First-principles data

formula & space group & case & method & result \\
\hline
C49 titanium disilicide & - & -2% (100) biaxial strain & PBEsol & softest optical mode frequency at q = 0 (negative if unstable) 194.2 1/cm \\
Na₂HgSiS₃Te & Cm & - & PBEsol & softest optical mode frequency at q = 0 (negative if unstable) 36.46 1/cm \\
AgZnVO4 & I-4 & - & SevenNet-0 (machine-learned potential) & softest optical mode frequency at q = 0 (negative if unstable) 51.21 1/cm \\
ZrWN₂ (zirconium tungsten nitride) & P6̄ & - & PET-MAD-S 1.6 (machine-learned potential) & softest optical mode frequency at q = 0 (negative if unstable) 138.3 1/cm \\
CdZn4STe4 & I-4 & - & HSE06 & softest optical mode frequency at q = 0 (negative if unstable) 58.48 1/cm \\
RbPbIrH₆ (rubidium lead iridium hydride) & P3m1 & with the lattice vectors of KPbIrH₆ & PBEsol & softest optical mode frequency at q = 0 (negative if unstable) 56.25 1/cm; orientationally averaged electronic relative permittivity εr,∞ 5.830; polarization-averaged long-wavelength refractive index 2.415; birefringence (ne − no) -0.529 \\
intermetallic NbTa₂Mo₃ & Cmm2 & - & PBEsol & softest optical mode frequency at q = 0 (negative if unstable) 61.73 1/cm; λep 0.408; electron mean free path at 300 K 9.671 nm \\
Zr₃NbGa₂C₂ (zirconium niobium gallium carbide) & P3m1 & - & PBEsol & softest optical mode frequency at q = 0 (negative if unstable) 72.34 1/cm; phonon contribution to the basal-plane electrical resistivity at 300 K 36.35 μΩ cm; phonon-limited electrical resistivity ρc at 300 K 57.34 μΩ cm; λep 0.355; electron mean free path at 300 K 6.130 nm \\
LiSc₂TaO₆ (lithium scandium tantalum oxide) & P2₁/c & - & MACE-MPA-0 (machine-learned potential) & softest optical mode frequency at q = 0 (negative if unstable) 46.47 1/cm \\
ScI3 & R-3 & -3% biaxial strain in the (0001) plane & r2SCAN+D3(BJ) & softest optical mode frequency at q = 0 (negative if unstable) 47.10 1/cm \\
LaZrPO₆ & P312 & - & r²SCAN & softest optical mode frequency at q = 0 (negative if unstable) 72.05 1/cm; orientationally averaged electronic relative permittivity εr,∞ 3.888; polarization-averaged long-wavelength refractive index 1.972; birefringence (ne − no) -0.109 \\
intermetallic HfTaPt₁₀ & C2/m & -1% (001) biaxial strain & r²SCAN & softest optical mode frequency at q = 0 (negative if unstable) 69.79 1/cm \\